| crystal | symmetry | system | functional | remark | electric dipole moment of one repeat length of step (positive for work function change ΔΦ < 0) [D] |
|---|---|---|---|---|---|
| CoSi2 | - | [11-2]-oriented open step edge on the (111) face, CaF2-type, no reconstruction, vicinal (597) with 13.2 Å wide terraces ending in a complete Si-Co-Si trilayer, step one trilayer high, 2nd-lowest-energy edge (PBEsol, mid-range μ), stoichiometric, minimum edge CN = 5 on Si | r2SCAN+rVV10 on rescaled PBEsol geometries | such dipoles came out smaller than the few measured ones | 0.536 |
| TiN | Fm-3m | open step along [11-2] on the Ti-ended (111) surface, unreconstructed, one layer high, from the vicinal (243) surface with terraces 8.9 Å wide, lowest-energy edge termination in PBEsol at midway chemical potentials, whose least coordinated atom is Ti with 3 neighbours, with 1 more N atom per period than the crystal and its terraces would have | r2SCAN+rVV10 on rescaled PBEsol geometries | run without spin, though a magnetic state lies lower; such dipoles came out smaller than the few measured ones | 0.962 |
| Pt | Fm-3m | step along [011] on the (100) surface, unreconstructed, one layer high, from the vicinal (7 -1 1) surface with terraces 9.7 Å wide | PBEsol | such dipoles came out smaller than the few measured ones | 0.051 |